DFT results

compound  space group  method  remark  highest zone-center phonon frequency [cm⁻¹]
La2Sb2O4I3Br  I4mm  MACE-MPA-0+D3(BJ) (machine-learned potential)  without LO-TO splitting  514
AuInS2  P42/m  LDA  doubtful: it relaxed to a cell whose proportions differ from the given one's by over 8%; without LO-TO splitting  354
GaGeS3  P-31m  rev-vdW-DF2  without LO-TO splitting  378
Mg2V2O7  C2/m  SevenNet-0 (machine-learned potential)  without LO-TO splitting  910
Ti3Fe  P63/mmc  GGA-PBEsol  without LO-TO splitting  315
CdMg2ZnS4  P3m1  optPBE-vdW  without LO-TO splitting  376
Ca4CdPb2  R-3m  N12  without LO-TO splitting  177
CSi7  I-42m  GFN1-xTB (tight binding)  without LO-TO splitting  523
ScHfP2  R-3m  r²SCAN  without LO-TO splitting  367
Ba3Tl2P4  C2/c  SevenNet-0 (machine-learned potential)  without LO-TO splitting  246
Ti2Mn3Au  P63/mmc  MACE-MPA-0 (machine-learned potential)  without LO-TO splitting  266
Sr2Pd2Ag  Immm  r²SCAN  without LO-TO splitting  158